- In-Ga-O in the amorphous phase (In:Ga at. ratio 1:5), O atom (bonded to 1 In and 2 Ga; 3.65 Å from the defect) at an O vacancy holding one H (charge -1; as H on metal; the missing O was bonded to 3 Ga; nearest metals Ga at 2.0 Å, Ga at 2.2 Å, Ga at 2.2 Å, Ga at 3.4 Å and In at 3.5 Å): DFT (r2SCAN) (remark: such values missed their lab check; a learned potential made the glass; it may ionize in a larger cell; metals trap two of the electrons, and in HSE06 such forms are almost never as stable as charge +1) quadrupole coupling C_Q of ¹⁷O 5.58 MHz, field-gradient asymmetry η 0.13
- amorphous In-Ga-Zn oxide (In:Ga:Zn = 1:4:1), O atom (bonded to 2 Ga and 1 Zn at 1.81 to 1.95 Å), defect-free, quenched sample 6: r²SCAN with semicore states (remark: such values missed their lab check; a learned potential made the glass) quadrupole coupling C_Q of ¹⁷O 4.99 MHz
- a-In–Ga–Zn–O with cation ratio In:Ga:Zn = 4:1:1, O atom (bonded to 4 In; 3.92 Å from the defect) at an O vacancy with one H 3.7 Å away (charge -1; as H on metal; the missing O was bonded to 4 In; the metals nearest to the vacant site are Ga at 1.7 Å, In at 1.7 Å, In at 1.8 Å, In at 3.2 Å and Zn at 3.6 Å): HSE06 on r²SCAN geometries (remark: such values missed their lab check; a learned potential made the glass; it may ionize in a larger cell; metals trap two of the electrons, and in HSE06 such forms are almost never as stable as charge +1) quadrupole coupling C_Q of ¹⁷O -2.59 MHz
- a-In–Ga–Zn–O with cation ratio In:Ga:Zn = 2:3:1, O atom (bonded to 4 In; 2.59 Å from the defect) at an O vacancy holding one H (charge +1; as H on metal; the missing O was bonded to 3 In and 1 Ga; nearest metals In at 2.3 Å, In at 2.4 Å, Ga at 2.4 Å, In at 2.5 Å and Ga at 2.8 Å): DFT (r2SCAN) (remark: such values missed their lab check; a learned potential made the glass; the sign means little, as η is near 1) quadrupole coupling C_Q of ¹⁷O -2.58 MHz, field-gradient asymmetry η 0.92
- Ga-Zn-O in the amorphous phase (Ga:Zn at. ratio 2:1), O atom (neighbours Ga at 1.82 Å (which has 4 O), Ga at 1.85 Å (4 O), Zn at 2.07 Å (5 O); 2.41 Å from the defect) at an O vacancy with one H 2.2 Å away (charge -1; as H on metal; the missing O was bonded to 2 Ga and 1 Zn; the metals nearest to the vacant site are Ga at 1.2 Å, Zn at 1.9 Å, Ga at 2.4 Å, Ga at 2.7 Å and Zn at 3.1 Å): HSE06 on r²SCAN geometries (remark: such values missed their lab check; a learned potential made the glass; metals trap two of the electrons) quadrupole coupling C_Q of ¹⁷O 5.39 MHz, field-gradient asymmetry η 0.36
- Ga-Zn-O in the amorphous phase (Ga:Zn at. ratio 1:5), O atom (bonded to 4 Zn; to 5 Zn without the defect; 3.37 Å from the defect) at interstitial H (charge +1; as a hydroxyl; nearest metals Ga at 2.4 Å, Zn at 2.4 Å, Zn at 2.5 Å, Ga at 2.6 Å and Zn at 2.7 Å): DFT (r2SCAN) (remark: such values missed their lab check; a learned potential made the glass) quadrupole coupling C_Q of ¹⁷O -2.43 MHz, field-gradient asymmetry η 0.58
- amorphous Ga-Zn oxide (Ga:Zn = 1:2), O atom (bonded to 1 Ga and 2 Zn; 2.83 Å from the defect) at an O vacancy with one H 2.1 Å away (charge +1; as H on metal; the missing O was bonded to 3 Ga; the metals nearest to the vacant site are Ga at 1.9 Å, Ga at 2.2 Å, Ga at 2.4 Å, Zn at 2.6 Å and Zn at 2.7 Å): DFT (r2SCAN) (remark: such values missed their lab check; a learned potential made the glass) quadrupole coupling C_Q of ¹⁷O 4.19 MHz, field-gradient asymmetry η 0.23
- In-Zn-O in the amorphous phase (In:Zn at. ratio 1:5), O atom (bonded to 1 In and 2 Zn; 2.75 Å from the defect) at an O vacancy holding one H (charge +1; as H on metal; the missing O was bonded to 2 In and 2 Zn; nearest metals Zn at 2.0 Å, In at 2.2 Å, Zn at 2.3 Å, In at 2.4 Å and In at 2.8 Å): HSE06 on r²SCAN geometries (remark: such values missed their lab check; a learned potential made the glass) quadrupole coupling C_Q of ¹⁷O 4.02 MHz
- Ga-Zn-O in the amorphous phase (Ga:Zn at. ratio 1:1), O atom (bonded to 1 Ga and 3 Zn; 3.93 Å from the defect) at interstitial H (charge -1; as a hydroxyl; nearest metals Zn at 2.6 Å, Ga at 2.6 Å, Zn at 2.7 Å, Zn at 2.8 Å and Ga at 2.9 Å): DFT (r2SCAN) (remark: such values missed their lab check; a learned potential made the glass; metals trap two of the electrons) quadrupole coupling C_Q of ¹⁷O 3.11 MHz, field-gradient asymmetry η 0.43
- Ga2O3 with an amorphous structure, O atom (bonded to 3 Ga at 1.88 to 2.01 Å), pristine, quenched model 7: LAK on r²SCAN geometries (remark: such values missed their lab check; a learned potential made the glass) quadrupole coupling C_Q of ¹⁷O 4.60 MHz
- a-In–Ga–Zn–O with cation ratio In:Ga:Zn = 1:1:2, O atom (bonded to 2 Ga and 1 Zn; 3.07 Å from the defect) (the lower in coupling of 2 such) at an O vacancy holding one H (charge +1; as H on metal; the missing O was bonded to 2 Ga and 1 Zn; nearest metals Ga at 1.7 Å, Zn at 2.1 Å, Ga at 2.4 Å, Zn at 3.5 Å and Zn at 3.6 Å): LAK on r²SCAN geometries (remark: such values missed their lab check; a learned potential made the glass) quadrupole coupling C_Q of ¹⁷O 4.70 MHz
- a-In–Ga–Zn–O with cation ratio In:Ga:Zn = 1:3:2, O atom (bonded to 1 In, 1 Ga and 2 Zn; 3.04 Å from the defect) at an O vacancy with one H 3.9 Å away (charge -1; as H on metal; the missing O was bonded to 1 Ga and 3 Zn; the metals nearest to the vacant site are Ga at 1.6 Å, Zn at 1.6 Å, Ga at 2.0 Å, Ga at 3.2 Å and Ga at 3.3 Å): DFT (r2SCAN) (remark: such values missed their lab check; a learned potential made the glass; it may ionize in a larger cell; metals trap two of the electrons, and in HSE06 such forms are almost never as stable as charge +1) quadrupole coupling C_Q of ¹⁷O -2.85 MHz, field-gradient asymmetry η 0.24
- amorphous In-Ga-Zn oxide (In:Ga:Zn = 2:1:3), O atom (neighbours Ga at 1.84 Å (which has 5 O), Zn at 1.88 Å (4 O), Zn at 1.94 Å (4 O); 2.76 Å from the defect) at an O vacancy holding one H (charge +1; as H on metal; the missing O was bonded to 1 In, 1 Ga and 1 Zn; nearest metals Zn at 1.9 Å, In at 2.2 Å, In at 3.0 Å, Zn at 3.1 Å and Zn at 3.1 Å): HSE06 on r²SCAN geometries (remark: such values missed their lab check; a learned potential made the glass; includes a lasting rearrangement of the glass) quadrupole coupling C_Q of ¹⁷O 2.54 MHz, field-gradient asymmetry η 0.33
- amorphous In-Ga oxide (In:Ga = 1:1), O atom (bonded to 3 In and 1 Ga; 3.13 Å from the defect) at an O vacancy holding one H (charge +1; as H on metal; the missing O was bonded to 2 In and 1 Ga; nearest metals Ga at 1.7 Å, In at 2.2 Å, In at 2.3 Å, In at 3.6 Å and In at 3.7 Å): LAK on r²SCAN geometries (remark: such values missed their lab check; a learned potential made the glass) quadrupole coupling C_Q of ¹⁷O 1.20 MHz
- In-Zn-O in the amorphous phase (In:Zn at. ratio 2:1), O atom (bonded to 2 In and 1 Zn at 1.94 to 2.04 Å), pristine, quenched model 8: r²SCAN with semicore states (remark: such values missed their lab check; a learned potential made the glass) quadrupole coupling C_Q of ¹⁷O 5.42 MHz
- a-In–Ga–Zn–O with cation ratio In:Ga:Zn = 2:1:2, O atom (bonded to 3 In; 3.03 Å from the defect) at an O vacancy holding one H (charge +1; as H on metal; the missing O was bonded to 2 Ga and 1 Zn; nearest metals Ga at 1.7 Å, Zn at 2.1 Å, Ga at 2.8 Å, Zn at 2.9 Å and In at 3.4 Å): DFT (r2SCAN) (remark: such values missed their lab check; a learned potential made the glass; includes a lasting rearrangement of the glass) quadrupole coupling C_Q of ¹⁷O 4.24 MHz, field-gradient asymmetry η 0.54